First-principles data

r²SCAN predicts that TiV2Mo6 (C2/m) has a volume of 15.1 Å³ per atom. r2SCAN+rVV10 predicts that BaAgCuCl5 (C2/c) has a volume of 25.8 Å³ per atom. r²SCAN predicts that Y11Pd4Zn9 (Cmmm) has a volume of 21.9 Å³ per atom. r²SCAN predicts that Mg8RhAu2 (C2/m) has a volume of 19.0 Å³ per atom. r²SCAN predicts that MgHf2In (P4/mmm) has a volume of 21.2 Å³ per atom. r²SCAN gives KIn3S5 (C2/m) a volume of 24.2 Å³ per atom. r²SCAN gives ScTaRu2 (P4/mmm) a volume of 16.0 Å³ per atom. r2SCAN+U gives double perovskite Bi2FeCrO6 a volume of 12.3 Å³ per atom. r²SCAN predicts that Sc6Co2Rh (Immm) has a volume of 18.8 Å³ per atom. r²SCAN predicts that CaNi5In7 (Imm2) has a volume of 17.6 Å³ per atom. r²SCAN gives Y2Rh3Ge5 (Ibam) a volume of 17.7 Å³ per atom. r²SCAN predicts that TiNi4Ir (C2/m) has a volume of 11.8 Å³ per atom. r²SCAN predicts that Ba3In4Sn2 (C2/m) has a volume of 35.5 Å³ per atom. r²SCAN predicts that AlAsTe (Pca21) has a volume of 23.1 Å³ per atom. r²SCAN gives Ca2Rh3Cu (R-3m) a volume of 17.3 Å³ per atom. r²SCAN gives Y3Pd2Zn (P-3m1) a volume of 21.8 Å³ per atom. r²SCAN gives AcTiAsO2 (Cmcm) a volume of 16.9 Å³ per atom. r²SCAN predicts that Ba2AuZn3Ge4 (P-4m2) has a volume of 21.9 Å³ per atom. r²SCAN gives KTl2InF6 (P21/c) a volume of 18.7 Å³ per atom. r2SCAN+rVV10 gives LiSr2LaTe4 (P2/m) a volume of 34.5 Å³ per atom. r2SCAN+U+rVV10 gives In2GaTiBr6 (P-1) a volume of 31.4 Å³ per atom. r2SCAN+rVV10 predicts that Cs5H3I2 (C2/m) has a volume of 41.4 Å³ per atom. r²SCAN predicts that Ba3CaLa2Cu6O13 (Cm) has a volume of 14.3 Å³ per atom. r²SCAN gives SrMgAu2Zn2 (P-3m1) a volume of 21.1 Å³ per atom.